DFT results

Calculations on an extra Ag atom in phosphosilicate glass with one P to eight Si (charge 0, mean over cells) with HSE06 on r²SCAN geometries (remark: not checked against measurements; the glass is a bond-switching model) yield a barrier to migrate 10 Å from its lowest site of 1.11 eV.
Calculations on an excess Ir atom dissolved in methylated organosilicate (SiCOH), one –CH3 per Si (q = +1 e, averaged over the simulation cells) with DD-PBE0 on r²SCAN geometries (remark: not checked against measurements; the glass is a bond-switching model; a saddle is unconfirmed; a lower path may be missing) yield a barrier to migrate 10 Å from its lowest site of 2.76 eV.
Calculations on an extra Co atom in methyl-doped organosilicate glass (SiCOH) at one CH3 to three Si (q = 0 e, averaged over the simulation cells) with DD-PBE0 on r²SCAN geometries (remark: not checked against measurements; the glass is a bond-switching model; an electronic state is unsure) yield a barrier to migrate 10 Å from its lowest site of 1.94 eV.
Calculations on an extra W atom in organosilicate glass (SiCOH) with CH2 as a quarter of its bridges (charge 0, mean over cells) with r²SCAN+rVV10 on r²SCAN geometries (remark: not checked against measurements; the glass is a bond-switching model; an electronic state is unsure; a saddle is unconfirmed; a lower path may be missing) yield a barrier to migrate 10 Å from its lowest site of 3.77 eV.